optB88-vdW//r²SCAN+rVV10 run on amorphous Si3N4 with 4.3 NH2 and 4.3 NH per nm², reaction [C5H7O2]* + TiCl4 → Cl* + [C5H7O2]TiCl3 at a full inhibitor layer of acetylacetone (enol) (bound by Hacac + NH2* → C5H7O2* + NH3; 3.4 per nm²), less one molecule per cell,, 1.16 nm² cell (remark: not checked against measurements; its edge-sharing tetrahedra may be unusually reactive; one patch of a glass that a learned potential made; the slab has a lower form) finished: transition-state energy (relative to the separated reactants) = 1.43 eV, activation barrier (from the adsorbed state) = 2.57 eV, reaction energy (from the separated reactants to the adsorbed products) = -0.09 eV, reaction energy (from the separated reactants to the separated products) = -0.02 eV
DFT-PBEsol run on face-centered cubic gold, Au vacancy, in the lowest form on its migration path (remark: this method missed its lab check) finished: relaxation volume = -6.6 Å³
HSE06 on r²SCAN+rVV10 geometries run on wurtzite Al0.75Sc0.25N with Zn on 2.08% of the cation sites and O on 2.08% of the anion sites, stress-free, one quasi-random Al35Sc12ZnN47O cell, uniform polarization reversal through the layered hexagonal structure (remark: not checked against measurements) finished: switching barrier = 126.9 meV per formula unit
HSE06 (relaxed in HSE06) run on interstitial O in amorphous In-Ga-Zn oxide (In:Ga:Zn = 2:3:1), at a site where it rests at charge 0 as a peroxide ion, with O bonded to In at 2.11 Å, In at 2.17 Å, and O bonded to In at 2.12 Å, In at 2.12 Å (remark: a learned potential made the glass; not checked against measurements, and a related check on crystals missed; the RPA puts such levels lower in energy; one site in one model) finished: transition level below conduction band (0/-2) = 1.35 eV